DFT results

amorphous In-Zn mixed oxide with a molar In-to-Zn ratio of 2:1, In atom (with a share of the trapped electrons; neighbours O at 2.05, 2.12 and 2.35 Å; nearest metal In at 2.77 Å; 2.67 Å from the defect) at interstitial H (charge -1; as a hydroxyl; nearest metals Zn at 2.4 Å, Zn at 2.5 Å, In at 2.7 Å, In at 2.8 Å and In at 3.0 Å) / LAK ΔSCF on r2SCAN geometries (remark: not checked against measurements; a learned potential made the glass; metals trap two of the electrons, and in HSE06 such forms are almost never as stable as charge +1; includes a lasting rearrangement of the glass; without the cell's charged background, about 0.2 eV higher per unit of positive charge) / In 3d core-level shift (CLS) from the mean In binding energy in the pristine film -0.01 eV